First-principles data

surface-fluorinated (-111)-oriented monoclinic HfO₂ (fluorine areal density 18.3 nm⁻²), surface Hf atom (bonded to 4 F and 4 O; 2.3 Å below the adsorbate-free surface's top heavy atom) beside intact adsorbed HF, coverage 0.76 per nm² / r2SCAN ΔSCF on r2SCAN+rVV10 geometries (remark: its lab check passed, but had no case like this; the surface is metastable, as it has a lower form; its calibration, in a metal, may not carry over; a bond of the surface opens; less sure for a transition metal in a compound) / core-level Hf 4f7/2 binding energy (from the vacuum level of the adsorbate-free surface, calibrated to one measured line) 25.05 eV
surface reaction SiH₂Cl₂* → SiHCl₂* + H* on the silicon-terminated (111) face of C54-phase TiSi₂ at an initial C₆H₆ coverage of 1.7 per nm², 1.82 nm² cell / optB88-vdW//rev-vdW-DF2 (remark: the same calculation in rev-vdW-DF2 missed its lab check on clean surfaces' barriers) / reverse activation barrier from the separately adsorbed products 0.59 eV / energy of the transition state relative to the gas-phase reactant -0.66 eV
niobium at the coincidence-lattice interface of rhodium (111) with the (0001) face of β-phase Si₃N₄, one solute atom per 1.56 nm², matched at 25:3 surface cells, rotated by 30°, Si3N4 strained by 2% and 2% / DFT-r2SCAN (remark: not checked against measurements; an idealized interface, with no sites tried inside the Si3N4; the host has moments that may be an artifact; the fracture surfaces are metastable) / free-surface segregation energy from a substitutional site in bulk Rh (negative if bound) (solute on the Rh fracture surface) -0.46 eV
(111)-oriented TiN with O on every N site of the next growth layer and H attached to one of every three such O atoms, C atom (in C11H24HfN3, which has no bond to the surface; bonded to H, 2 C and Hf; one of 5 alike) of reacted HfCp(NMe2)3 (turned into C11H24HfN3 (with H from the slab, with no bond to the surface)), coverage 0.62 per nm² / r2SCAN+rVV10 (remark: an idealized termination; other products may be lower) / bond length C-H 1.08 Å / bond length C-C 1.42 Å / bond length C-Hf 2.48 Å / height above the adsorbate-free surface's top heavy atom 4.0 Å
amorphous 1:4:1 indium-gallium-zinc oxide, Ga atom (with a share of the trapped electrons; neighbours O at 1.91, 1.92 and 1.95 Å; nearest metal Zn at 2.41 Å; 1.73 Å from the defect) at an O vacancy holding one H (charge -1; as H on metal; the missing O was bonded to 2 Ga and 1 Zn; nearest metals Zn at 1.6 Å, Ga at 1.7 Å, Ga at 1.9 Å, Ga at 3.2 Å and Ga at 3.2 Å) / DFT-r2SCAN (remark: such values missed their lab check; a learned potential made the glass; metals trap two of the electrons, and in HSE06 such forms are almost never as stable as charge +1) / quadrupole coupling C_Q of ⁷¹Ga -25.5 MHz / field-gradient asymmetry η 0.43
Pd₂Si (P-62m), Sn diffusing by the vacancy mechanism, on Pd's site, paired with a vacancy of Pd / optB86b-vdW on r2SCAN geometries (remark: the same calculation in r2SCAN missed its lab check; an upper bound) / activation energy of diffusion at a fixed vacancy concentration 0.99 eV
gaseous PCl2Br, name: bromodichlorophosphine / binary-encounter-Bethe (BEB) theory on Hartree-Fock orbitals with an ωB97M-V threshold (remark: this method missed its lab check) / peak total electron-impact ionization cross section 12.8 Å²
amorphous indium gallium oxide with an atomic In:Ga ratio of 1:1, Ga atom (with a share of the trapped electrons; neighbours O at 1.90, 1.90, 1.93 and 1.95 Å; nearest metal In at 2.96 Å; 1.85 Å from the defect) at an O vacancy (charge 0; the missing O was bonded to 3 In and 1 Ga; nearest metals In at 1.7 Å, Ga at 1.8 Å, In at 2.2 Å, In at 2.6 Å and Ga at 3.0 Å) / DFT-r2SCAN (remark: a learned potential made the glass) / gain of s electrons in the atom's sphere (relative to the same atom without the defect) 0.06
AlOs (Pm-3m), unsupported (100) film with a thickness of 1.05 nm, made, 7 atomic layers, both faces Al-terminated / DFT-r2SCAN (remark: this method missed its lab check on elements' work functions) / work function 3.06 eV
Ge vacancy near the interface of HfO₂/SiO₂ on Si₀.₇₅Ge₀.₂₅(001) pseudomorphically strained to Si, 7.3 Å into the Si0.75Ge0.25 from interface 4, the lower (001) face of Si0.75Ge0.25 against SiO2, at a site bonded to 1 Ge + 3 Si / DFT-r2SCAN (remark: one site in one model; the defect moves or rebonds away from this site; not converged with the cell's size; the same calculation in HSE06 missed its lab check) / effective correlation energy U (charge -1) 0.25 eV
Ni(CH₂CHCH₂)₂ on Ni/Si-terminated NiSi(111) with 1.7 preadsorbed CH₂CHCH₂ per nm², 1.16 nm² cell / RPBE//rev-vdW-DF2 (remark: the same calculation in rev-vdW-DF2 missed its lab check on clean surfaces; the layer rearranges into a higher form than its reference, and a lower one may exist) / adsorption energy (negative if bound) -0.39 eV
Ag substituting for N in free-standing single-layer h-BN / DFT-HSE06 (remark: the electrons may not be bound; the conduction band edge is a weakly bound state; such values missed their lab check) / transition level below conduction band (0/-1) 0.47 eV